Simulation summary

DFT-HSE06 run on monoclinic HfO2 [P2_1/c, No. 14], osmium dopant on a hafnium site (Os_Hf), charge -3, spin 1/2, about C1 symmetry, nucleus: Hf with 7 O at 2.05 to 2.21 Å, 3.52 Å from the atom with the most spin, mean of 2 alike (remark: hardly checked against measurements for such a metal; this charge is never the stable one; the isotropic part lacks core polarization) finished: isotropic component of the ¹⁷⁷Hf hyperfine tensor = 9.14 MHz, ¹⁷⁷Hf anisotropic hyperfine parameter b (A∥ = a + 2b) = 0.60 MHz